Calculated properties

Task: estimate the r2SCAN meta-GGA result for the FeGa<sub>2</sub>Ge (101) surface [P4<sub>2</sub>nm] (spin polarization neglected) (remark: may be polar).
Answer: surface energy per unit area 1.02 J/m2

Q: What does r2SCAN meta-GGA give for the Al<sub>3</sub>Mn (112) surface [I4/mmm]?
A: The surface energy per unit area is 0.91 J/m2.

Q: What does r2SCAN meta-GGA give for the (02-21) surface of ZnAl2S4 [R32]?
A: The surface energy per unit area is 0.28 J/m2.

Q: What does r2SCAN+rVV10 give for the (0001) surface of Sr3Ag2Hg2P4 [P-3m1]?
A: The surface energy per unit area is 0.45 J/m2.

Q: What does r2SCAN meta-GGA give for the As<sub>2</sub>F<sub>4</sub>HfNd<sub>2</sub>Ni (11-20) surface [P3m1] (spin polarization neglected)?
A: The surface energy per unit area is 1.27 J/m2.

Task: estimate the r2SCAN+rVV10 result for a Bi₂FeMoO₇(110) slab [P4₁, No. 76].
Answer: surface energy per unit area 0.82 J/m2

Task: estimate the r2SCAN meta-GGA result for the Pd<sub>7</sub>Te (110) surface [Fm-3m].
Answer: surface energy per unit area 1.35 J/m2

Q: What does r2SCAN+rVV10 give for the phosphonium bromide (111) surface [P4/nmm]?
A: The surface energy per unit area is 0.26 J/m2.

Task: estimate the r2SCAN+rVV10 result for the K<sub>2</sub>S<sub>5</sub>V<sub>2</sub> (20-1) surface [C2/c].
Answer: surface energy per unit area 0.30 J/m2

Q: What does r2SCAN meta-GGA give for the N<sub>6</sub>Zr<sub>5</sub> (025) surface [Cmcm]?
A: The surface energy per unit area is 1.77 J/m2.

Q: What does r2SCAN+D4 give for the (010) surface of As2TeSe2 [P21/c]?
A: The surface energy per unit area is 0.16 J/m2.

Task: estimate the r2SCAN meta-GGA result for the Mg<sub>9</sub>Nb<sub>7</sub>O<sub>24</sub> (11-23) surface [R3].
Answer: surface energy per unit area 1.38 J/m2

Q: What does r2SCAN meta-GGA give for the AsCs<sub>2</sub>K (111) surface [F-43m] (remark: may be polar)?
A: The surface energy per unit area is 0.22 J/m2.

Q: What does r2SCAN meta-GGA give for the Mo<sub>13</sub>Ti<sub>3</sub> (101) surface [Amm2]?
A: The surface energy per unit area is 3.08 J/m2.

Q: What does r2SCAN+rVV10 give for the Co<sub>2</sub>FeSi (211) surface [Fm-3m]?
A: The surface energy per unit area is 2.97 J/m2.

Q: What does r2SCAN+rVV10 give for the (100) surface of K8LiV4Mn3H24 [Pm-3m]?
A: The surface energy per unit area is 0.56 J/m2.

Task: estimate the r2SCAN meta-GGA result for the AlFeMnNb (311) surface [F-43m].
Answer: surface energy per unit area 2.26 J/m2

Q: What does r2SCAN+rVV10 give for the cobalt bromide (120) surface [Pnnm]?
A: The surface energy per unit area is 0.26 J/m2.

Task: estimate the r2SCAN meta-GGA result for the Mn<sub>3</sub>Nb<sub>2</sub>Si (11-22) surface [P6<sub>3</sub>/mmc].
Answer: surface energy per unit area 2.31 J/m2

Q: What does r2SCAN meta-GGA give for the strontium carbonate (111) surface [Cmcm]?
A: The surface energy per unit area is 0.32 J/m2.

Task: estimate the r2SCAN+rVV10 result for the Pb<sub>3</sub>S<sub>8</sub>Sn<sub>2</sub>Yb (011) surface [P1].
Answer: surface energy per unit area 0.40 J/m2

Q: What does r2SCAN meta-GGA give for the (01-15) surface of La2TiNbO3N3 [R3]?
A: The surface energy per unit area is 1.49 J/m2.

Q: What does r2SCAN meta-GGA give for the (100) surface of InMo3F12 [P21/c]?
A: The surface energy per unit area is 0.85 J/m2.

Task: estimate the r2SCAN meta-GGA result for the Lu<sub>2</sub>Ru<sub>6</sub>Sn<sub>3</sub>W (010) surface [Immm].
Answer: surface energy per unit area 1.65 J/m2

Task: estimate the r2SCAN+rVV10 result for the manganese disulfide (120) surface [Pnnm].
Answer: surface energy per unit area 0.36 J/m2

Q: What does r2SCAN+rVV10 give for the (021) surface of NaAgNb4Br4F24 [P-1] (remark: perhaps lowered by a distortion)?
A: The surface energy per unit area is 0.30 J/m2.

Q: What does r2SCAN meta-GGA give for the Cr<sub>6</sub>Ge<sub>5</sub>SiTi<sub>3</sub>Zr<sub>3</sub> (10-11) surface [P-62m]?
A: The surface energy per unit area is 1.93 J/m2.

Q: What does r2SCAN meta-GGA give for the (110) surface of HfTe [I41md]?
A: The surface energy per unit area is 1.09 J/m2.

Task: estimate the r2SCAN meta-GGA result for the PbPtSe (110) surface [P2<sub>1</sub>3].
Answer: surface energy per unit area 0.77 J/m2

Q: What does r2SCAN+rVV10 give for the (011) surface of InSn2Sb [Pmmn]?
A: The surface energy per unit area is 0.69 J/m2.

Task: estimate the r2SCAN meta-GGA result for the (01-18) surface of ScTiFeCo3GaAl [R3m].
Answer: surface energy per unit area 2.05 J/m2

Q: What does r2SCAN+rVV10 give for the As<sub>8</sub>Cl<sub>7</sub>Cs<sub>9</sub>Mg (001) surface [P-42m] (remark: perhaps lowered by a distortion)?
A: The surface energy per unit area is 0.38 J/m2.